N/Si(100), coverage 10.2 N nm⁻², adsorbed on the clean p(2×2) buckled-dimer reconstruction, 1.18 nm² cell by r²SCAN+rVV10 (remark: a rebuilt layer, which a real surface needn't reach; from a provisional projection) => mean ICOHP of the intact back bonds to Si before the modification (surface Si bonded to 2 N of the added atoms) -5.53 eV, mean ICOHP of the intact back bonds to Si after the modification (surface Si bonded to 2 N of the added atoms) -5.55 eV
4H-SiC(11-20) with 3.7 H per nm² adsorbed onto the initially bare surface, 1.07 nm² cell by r²SCAN+rVV10 (remark: from a provisional projection) => mean ICOHP of the intact back bonds to Si before the modification (surface C bonded to 1 H of the added atoms) -8.53 eV, mean ICOHP of the intact back bonds to Si after the modification (surface C bonded to 1 H of the added atoms) -7.19 eV